Simulation summary

rev-vdW-DF2//r2SCAN+rVV10 run on bare Mo(110), reaction [C4H9S]* + TaCl5 → Cl* + [C4H9S]TaCl4* at a full inhibitor layer of butanethiol (bound by BuSH → C4H9S* + ½ H2; 5.9 per nm²), less one molecule per cell,, 1.54 nm² cell (remark: not checked against measurements; other bonds change too) finished: reaction energy to the adsorbed products, relative to the separated reactants = -1.76 eV
r2SCAN+rVV10//rev-vdW-DF2 run on COOH on Ru(101̄5) (remark: the same calculation in rev-vdW-DF2 missed its lab check) finished: formation energy w.r.t. H₂O(g) + CH₄(g) + H₂(g) = 0.87 eV
r2SCAN on r2SCAN+rVV10 geometries run on hydroxylated wurtzite ZnO(0001), with 5.6 bridging OH per nm², Ga atom (in C2H6Ga; bonded to 2 C, and to 2 O of the surface) of reacted GaMe3 (split into C2H6Ga (on O) and CH3 (on Zn)), coverage 0.92 per nm² (remark: the slab has an unscreened polarization field; other products may be lower) finished: Q_Bader of Ga (ground state) = 1.51 e, Bader charge of Ga with the core hole (hole charge included) = 1.83 e, change in adsorbate Bader electron population from the ground state to the core-hole state (overestimates electron transfer) = 0.28
scalar-relativistic LDA run on pair of neutral Na and Xe atoms in vacuum, lowest-energy state found, classical scattering from the repulsive branch, as a function of c.m. collision energy (remark: not checked against measurements; the basis may hold a barely bound electron too tightly) finished: cross section for momentum transfer at an energy of 3000 eV = 0.523 Å²
transition-state theory on rev-vdW-DF2//r2SCAN+rVV10 run on W (110), bare, HfCl4 adsorbed on a full inhibitor layer of thiophene (bound by thiophene → C4H4S*; 2.7 per nm²), less one molecule per cell,, simulation cell cross-section 1.48 nm² (remark: not checked against measurements; with estimated vibrations) finished: Arrhenius desorption activation energy of the intact molecule at 250 °C = 2.25 eV, log10(k_des/s⁻¹) for molecular desorption at 150 °C = -8.5, log10(k_des/s⁻¹) for molecular desorption at 250 °C = -3.3, log10(k_des/s⁻¹) for molecular desorption at 350 °C = 0.1
HSE06 hybrid DFT run on CaF₂ (space group Fm3̄m), point defect In(Ca) (remark: a charge may not be stable; the host's gap may be too narrow; this method missed its lab check) finished: (−/3−) defect level above the top of the valence band = 9.23 eV, (−/3−) defect level below the bottom of the conduction band = 0.21 eV
ωB97M-V without VV10//ωB97X-D3(BJ) run on gaseous SnH(NH2)3, name: triamidohydridotin (remark: not checked against measurements) finished: mean static electronic polarizability ⟨α⟩ = 10.1 Å3
HSE06 hybrid DFT run on O vacancy in the vicinity of the a-SiO₂/a-HfO₂ interface, 2.7 Å into the amorphous HfO2 from interface 1, total charge +2, reaction: H in the O vacancy + H on a nearby anion → the vacancy + H2 (remark: one path at one site in one model; not checked against measurements) finished: forward activation energy = 1.26 eV, activation energy of the reverse reaction = 0.24 eV, energy difference between final and initial states, E_f − Ei = 1.02 eV
transition-state theory on r2SCAN+rVV10 run on a-WO₃ surface (4.1 OH nm⁻²) representing the native oxide of tungsten, (cyclopentadienyl)tris(dimethylamido)hafnium adsorbed, 1.46 nm² supercell, gas pressure 10 Pa (remark: not checked against measurements; one patch of a glass that a learned potential made) finished: log10 θeq of the intact molecule at 250 °C, neglecting reactions = -1.8
r2SCAN meta-GGA run on amorphous phase of In-Ga-Zn-O with 2:1:1 cation stoichiometry, In atom (bonded to 5 O; 3.38 Å from the defect) at interstitial H (charge +1; as a hydroxyl; nearest metals In at 2.6 Å, Ga at 2.6 Å, In at 2.6 Å, Ga at 2.6 Å and In at 2.9 Å) (remark: such values missed their lab check, which had only other elements; a learned potential made the glass; includes a lasting rearrangement of the glass) finished: ¹¹⁵In NMR quadrupolar coupling parameter C_Q = 201 MHz, ηQ = 0.41
r2SCAN on HSE06 geometries run on InGaZnO₄ (space group P2/m), Zn(Ga)-Mg(Zn), Ga and Zn ordered in rows, charge 0, spin 1/2, about C1 symmetry, nucleus: Ga with 5 O at 1.88 to 2.00 Å, 1.94 Å from the atom with the most spin finished: ⁶⁹Ga nuclear quadrupole coupling eQV_zz/h = 18.8 MHz, atomic spin population (Voronoi partitioning) = -0.009 electrons
r2SCAN meta-GGA run on 4H-SiC (space group P6₃mc), P(C)-F(C), polytype 4H, defect charge +2, C position with 4-fold Si coordination at 1.89 Å finished: net Bader charge of one silicon atom located 4.2 Å from the centre of the defect = 2.75 e, net Bader charge of one carbon atom located 4.4 Å from the centre of the defect = -2.66 e